Simulation summary

crystal & space group & functional & effective mass of electrons [m0] \\
\hline
Mg3ZnSe4 & I-42m, #121 & LDA & 0.16 \\